sodium manganese silicate (Pmn2$_{1}$, No. 31) by PBE+U -> formation energy per atom -2.52 eV per atom
Al5 As5 In1 P1 (Cm, No. 8) by LDA (remark: doubtful: it includes the strain energy of another functional's geometry) -> formation energy per atom -0.43 eV per atom
TaTiB2 (R-3m) by PBE -> formation energy per atom -0.52 eV per atom
F8 Sb1 Ta1 (Cmmm, No. 65) by PBE+D3(BJ) -> formation energy per atom -2.67 eV per atom
Fe1 La2 O6 Ti1 (P4/mmm, No. 123) by r2SCAN (remark: doubtful: it includes the strain energy of another functional's geometry) -> formation energy per atom -3.17 eV per atom
GeZrO4 (P21/c) by LAK (remark: doubtful: it includes the strain energy of another functional's geometry) -> formation energy per atom -2.76 eV per atom
Na2TaNbO6 (P4/mmm) by r²SCAN+rVV10 (remark: doubtful: it includes the strain energy of another functional's geometry) -> formation energy per atom -2.87 eV per atom
S2 Se2 Ta1 W1 (P3m1, No. 156) by MACE-MPA-0 (machine-learned potential) (remark: doubtful: it includes the strain energy of another functional's geometry) -> formation energy per atom -0.78 eV per atom
Au1 Ca2 Ga1 O4 (P4/mmm, No. 123) by LDA (remark: doubtful: it includes the strain energy of another functional's geometry) -> formation energy per atom -1.93 eV per atom
O6 Ti1 Zr2 (P$\bar{3}$m1, No. 164) by PBE -> formation energy per atom -3.15 eV per atom
Sn2Si3GeSb8 (Pm) by PET-MAD-S 1.6 (machine-learned potential) -> formation energy per atom 0.26 eV per atom
R-phase bismuth ferrite by PBE -> formation energy per atom -1.24 eV per atom
Cd1 Pb1 S1 Se1 (R3m, No. 160) by WC -> formation energy per atom -0.44 eV per atom
trechmannite (AgAsS$_{2}$) by PBE (remark: doubtful: it includes the strain energy of another functional's geometry) -> formation energy per atom -0.11 eV per atom
As3 In4 P1 (R3m, No. 160) by PBEsol -> formation energy per atom -0.19 eV per atom
KBeSb (P63/mmc) by LAK -> formation energy per atom -0.30 eV per atom
As1 O5 V2 (I4$_{1}$/amd, No. 141) by PBE+U -> formation energy per atom -2.10 eV per atom
HZO (P$\bar{4}$m2, No. 115) by PBEsol -> formation energy per atom -3.59 eV per atom
Ag3 As2 Ca3 P1 (P$\bar{6}$, No. 174) by LDA -> formation energy per atom -0.86 eV per atom
Mn3Rh6Pt3B5 (P-62m) by PBE -> formation energy per atom -0.30 eV per atom
Ba1 Ca1 O6 Zr2 (Fm$\bar{3}$m, No. 225) by MACE-MPA-0 (machine-learned potential) -> formation energy per atom -3.30 eV per atom
Cd1 Cl4 Mg1 (C2/m, No. 12) by r²SCAN+D3(BJ) -> formation energy per atom -1.81 eV per atom
Ge3Sn (P2/m) by PET-OMat-S (machine-learned potential) -> formation energy per atom 0.05 eV per atom
Ge4 Si1 (I$\bar{4}$m2, No. 119) by PBEsol+SOC (remark: doubtful: it includes the strain energy of another functional's geometry) -> formation energy per atom 0.01 eV per atom